Simulation summary

hydrogen-passivated Si(100)-2×1 surface with one hydrogen atom on each dimer atom, etch step (*Si)2SiI2 → the surface without it + SiI2(g) (SiI2 leaving; once the site has reacted with 1 HI), lateral cell size: 1.18 nm² / r2SCAN+rVV10 / ZPVE correction to the reaction energy with the products desorbed and separated -0.08 eV
bare Ge(100), with buckled dimers (p(2×2)), C atom (in C2H6N; bonded to 3 H and N; one of 2 alike) of reacted Ta(NMe2)5 (split into C8H24N4Ta (on Ge) and C2H6N (on Ge)), coverage 0.78 per nm² / r2SCAN on r2SCAN+rVV10 geometries (remark: other products may be lower) / atoms-in-molecules (AIM) charge on C in the ground state 0.36 e / Bader charge of C with the core hole (hole charge included) -0.77 e / increase in the adsorbate's Bader electron population with the core hole (an overestimate of the charge transfer) 0.17
NH3-aided aqueous reaction of water with the SiCN model cluster Si(CH3)2(NH2)-NHSiH3 that breaks the Si–N bond, 3 extra explicit H2O, [etchant] = 1 M, associative pathway / ωB97M-V/C-PCM//B3LYP-D4 (remark: this method missed its lab check; ωB97M-V's Si-N barriers are far below those from measured etch rates) / largest free energy barrier at 25 °C measured from the reactants or any preceding minimum 102.4 kJ mol⁻¹ / log10 of the per-bond transition state theory rate in s⁻¹ at 25 °C in 1 M etchant -5.1
ZnInGaO4 (space group R3m), K on In's site, ordered model, charge -2, no free-carrier scattering, 1e20 defects/cm³, averaged over directions / r2SCAN + T-matrix and Boltzmann transport (remark: this method missed its lab check on dopants that give free carriers; the defect's scattering is probably a little low; the real, disordered material conducts heat much less well) / 200 K lattice thermal conductivity 33.7 W/mK / 400 K lattice thermal conductivity 15.1 W/mK / 600 K lattice thermal conductivity 9.73 W/mK
(001)-oriented tetragonal BaTiO3 film (P4mm) sandwiched between shorted oxygen-terminated IrO2(110) electrodes, 11 cation planes thick, ending in TiO2, rutile IrO2 strained to fit the film, abrupt single-domain model / r2SCAN+rVV10 (remark: not checked against measurements) / algebraically smaller principal strain of the electrode made commensurate with the film (compression negative) -1.3 % / upper principal value of the electrode's lattice-mismatch strain when fitted to the film (positive if stretched) -1.3 %
Co (space group Fm-3m), [011] step on the (100) surface, non-reconstructed (7 -1 1) vicinal slab, 1 ML step height, 8.6 Å terrace width / r2SCAN+rVV10 on rescaled PBEsol geometries (remark: such dipoles came out smaller than the few measured ones) / dipole moment per step-edge period μ_step (positive for a work function decrease) 0.019 D
thermal ALD of HfSi on Si-terminated HfSi(210) (axes b < c < a) from HfBr4, then SiH2I2, doses: 10 Pa for 2 s then 100 Pa for 10 s, with 5 s purges / a mean-field microkinetic model on rev-vdW-DF2 (worse than guessing on published processes) (remark: this model missed its lab check; some by-products' volatility is assumed; no growth of HfSi; that may be false, as this functional puts deposition too far uphill) / net growth per cycle of hafnium at a deposition temperature of 100 °C 0.00 atoms/nm² / net growth per cycle of silicon at a deposition temperature of 100 °C 0.00 atoms/nm² / net growth per cycle of hafnium at a deposition temperature of 200 °C 0.00 atoms/nm² / net growth per cycle of silicon at a deposition temperature of 200 °C 0.00 atoms/nm² / net growth per cycle of hafnium at a deposition temperature of 300 °C 0.00 atoms/nm² / net growth per cycle of silicon at a deposition temperature of 300 °C 0.00 atoms/nm²
the reaction cyclo[C(CH3)CH(SiI2)CHCHCH]* → cyclo[C(CH3)CH(SiI)CHCHCH]* + I* on Sc/Si-terminated ScSi(010) (axes c < a < b) / harmonic transition-state theory on RPBE//rev-vdW-DF2 / lg(k_fwd/s⁻¹) at 200 °C 11.2 / lg(k_fwd/s⁻¹) at 300 °C 11.5 / lg(k_fwd/s⁻¹) at 400 °C 11.8
O vacancy with 2 N in place of 2 O beside it near the interface of HfO2 on Si(001), 0.3 Å inside the amorphous HfO2 layer from interface 1, the top (001) Si face / HISS (remark: one site in one model; a metastable level in HSE06; includes a wider rearrangement of the stack; its rebonding leaves an atom further out short of a bond; the same calculation in HSE06 missed its lab check) / trap energy E_T − E_V for the -1/-2 transition, referenced to the Si valence band 1.21 eV
EtSH adsorbed on bare rutile GeO2(110), coverage 0.93 per nm², intact / rev-vdW-DF2//r2SCAN+rVV10 (remark: not checked against measurements; depends on the slab's thickness) / E_slab+ads − E_slab − E_ads,free -1.40 eV
cassiterite (SnO2), substitutional indium impurity at the tin site (In_Sn), charge +1, S = 1, approximately C2v symmetry / HSE06 / total indium spin population -0.01 electrons / total oxygen spin population 2.04 electrons / total tin spin population -0.03 electrons
RuCp2 adsorbed on fluorinated monoclinic ZrO2(001), with 7.5 bridging F per nm², coverage 0.93 per nm², intact / HSE06-D3//r2SCAN+rVV10 (remark: not checked against measurements) / E_slab+ads − E_slab − E_ads,free -0.84 eV
baddeleyite-type HfO2, lanthanum–silicon complex (La_Hf–Si_Hf), charge 0, spin 1/2, about C1 symmetry, nucleus: O with 1 O at 2.10 Å and 3 Hf at 2.11 to 2.17 Å, with the most spin / r2SCAN on HSE06 geometries (remark: a lower, rearranged state exists) / nuclear quadrupole coupling constant of ¹⁷O -6.96 MHz / net spin within the atom's Voronoi cell 0.510 electrons
gaseous SiCpF3, name: (cyclopentadienyl)trifluorosilane / binary-encounter-Bethe (BEB) theory on G0W0 levels//ωB97X-D3(BJ) (remark: not checked against measurements) / electron energy at the ionization cross section maximum 86 eV
gas-phase reaction e + Cr(CO)4(N2) → N2⁺ + Cr(CO)4 + 2e / PBE0-D3(BJ)//ωB97X-D3(BJ) / thermochemical threshold at 0 K 16.69 eV
(10-10)-oriented AlN whose outermost Al atoms each carry one NH2 and whose outermost N atoms each carry one H, W atom (in F5W; bonded to 5 F, and to 2 N of the surface) of reacted WF6 (split into F5H2NW (with NH2 from the slab, on N) and F (on Al)), areal coverage of 1.08 per square nanometer / HSE06 ΔSCF on r2SCAN+rVV10 geometries (remark: its lab check passed, but had no case like this; its calibration, in a metal, may not carry over; other products may be lower; less sure, as electrons probably drifted into a level that the hole pulls down; functionals disagree widely; less sure for a transition metal in a compound) / W 4f7/2 binding energy (referenced to the vacuum level of the adsorbate-free surface, calibrated to one measured line) 41.42 eV